Calculated properties

When Si on Hf's site next to W on Hf's site in monoclinic HfO2 [P21/c] (net spin 1 μB at charge +1 and 2 μB at charge 0, in a metastable form at charge +1) is calculated with r2SCAN + one-dimensional multiphonon theory with HSE06 coupling (remark: the carrier changes its orbital on the way; the host also self-traps holes; from an extrapolated curve; other routes probably dominate; such values missed their lab check badly, and real capture can be far faster), the direct multiphonon capture cross-section at 300 K (hole capture at charge 0) is 4.2e-24 cm².
We ran ωB97M-V/SMD//B3LYP-D4 on the aqueous oxidation of the Si-Si bond of SiF-Si at a corner of a ten-atom cage cut from silicon and capped with H, as on a (111) face (a cluster model of silicon) by H2SO5 (3 further explicit waters, etchant at 1 mol/L, its parts already together, one-step oxidation) (remark: this method missed its lab check; the change with temperature is unreliable) and found that its Gibbs energy barrier at 80 °C (largest rise from the reactants or any minimum reached first) is 124.2 kJ/mol, its log10 of the Eyring rate per bond in s⁻¹ (80 °C, 1 mol/L of preassociated etchant) is -5.5, its Gibbs energy barrier at 130 °C (largest rise from the reactants or any minimum reached first) is 134.4 kJ/mol and its log10 of the Eyring rate per bond in s⁻¹ (130 °C, 1 mol/L of preassociated etchant) is -4.5.